## amorphous 4:1:1 indium-gallium-zinc oxide, In atom (with a share of the trapped electrons; neighbours O at 2.08, 2.13, 2.27 and 2.44 Å; nearest metal In at 2.90 Å; 1.73 Å from the defect) at an O vacancy (charge 0; the missing O was bonded to 3 In; nearest metals In at 1.7 Å, In at 2.1 Å, In at 2.5 Å, In at 3.1 Å and In at 3.1 Å)
HSE06 ΔSCF on r²SCAN geometries results
remark: not checked against measurements; a learned potential made the glass; it may ionize in a larger cell
ΔBE(In 3d) relative to the In mean in the defect-free film: -0.32 eV

## amorphous In-Zn oxide (In:Zn = 1:1), In atom (with a share of the trapped electrons; neighbours O at 2.16, 2.18, 2.23, 2.24 and 2.25 Å; nearest metal Zn at 2.92 Å; 1.94 Å from the defect) at an O vacancy with one H 3.4 Å away (charge -1; as H on metal; the missing O was bonded to 3 In and 1 Zn; the metals nearest to the vacant site are Zn at 1.6 Å, In at 1.9 Å, In at 1.9 Å, In at 2.8 Å and In at 3.4 Å)
r²SCAN ΔSCF results
remark: not checked against measurements; a learned potential made the glass; it may ionize in a larger cell; metals trap two of the electrons, and in HSE06 such forms are almost never as stable as charge +1; without the cell's charged background, about 0.2 eV higher per unit of positive charge
ΔBE(In 3d) relative to the In mean in the defect-free film: -0.68 eV